Simulation summary

compound	symmetry	case	method	remark	result
TiAg2	P6/mmm	Cd dopant on an Ag site, site fraction 1/18	AM05	-	density of states within about 0.4 eV of the Fermi level 0.783 states/eV per atom
Hf2CoN2	Fmmm	-	r²SCAN	-	density of states within about 0.4 eV of the Fermi level 0.168 states/eV per atom; spin polarisation near the Fermi level 73.37 %; largest spin moment on one atom 1.054 μB
WMoO4	C2/m	Sb substituting for Mo, 1 in 6	HSE12s	-	density of states within about 0.4 eV of the Fermi level 0.137 states/eV per atom
Ti6InSb2	P-62m	Bi substituting for Sb, 16.7% Bi	GGA-PBEsol	-	density of states within about 0.4 eV of the Fermi level 0.828 states/eV per atom
Zr4InN3	P63/mmc	neutral In interstitial, 48-atom cell	DFT-LDA	-	density of states within about 0.4 eV of the Fermi level 0.325 states/eV per atom
SrRuSi3	I4mm	neutral antisite Si on the Ru sublattice, periodic cell with 25 atoms	GGA-PBEsol	-	density of states within about 0.4 eV of the Fermi level 0.388 states/eV per atom
Ba6PN2	P-1	neutral Ba vacancy (next to 2 N and 1 P), periodic cell with 36 atoms	HSE	-	density of states within about 0.4 eV of the Fermi level 0.336 states/eV per atom
Ba2Ir2BSn2	C2/m	Pb substituting for Sn, 1 in 8	HSE	-	density of states within about 0.4 eV of the Fermi level 0.311 states/eV per atom
YPt6B2	P6/mmm	-	DFT-LDA	-	density of states within about 0.4 eV of the Fermi level 0.309 states/eV per atom
LiBa3Ta2O9	P-3m1	-	HSE	-	density of states within about 0.4 eV of the Fermi level 0.507 states/eV per atom
CaTi2O4	Cmcm	Cr substituting for Ca, 1 in 6	GGA-PBEsol	-	density of states within about 0.4 eV of the Fermi level 0.405 states/eV per atom; spin polarisation near the Fermi level -0.42 %; net spin moment of the cell 2.001 μB; largest spin moment on one atom 2.018 μB
Pt3Cu2Al3	P4mm	Cd dopant on a Cu site (next to 8 Al and 4 Pt), site fraction 1/8	GGA-PBEsol	-	density of states within about 0.4 eV of the Fermi level 0.382 states/eV per atom
MgIn7	Fm-3m	neutral antisite Mg on the In sublattice (next to 12 In), periodic cell with 32 atoms	GGA-PBEsol	doubtful	density of states within about 0.4 eV of the Fermi level 0.494 states/eV per atom
YAuSi	P63/mmc	-	r²SCAN	-	density of states within about 0.4 eV of the Fermi level 0.392 states/eV per atom
Ag14GaGe	Amm2	-	GGA-PBEsol	-	density of states within about 0.4 eV of the Fermi level 0.288 states/eV per atom
Ba4GaO	Pmn21	-	DFT-LDA	-	density of states within about 0.4 eV of the Fermi level 0.967 states/eV per atom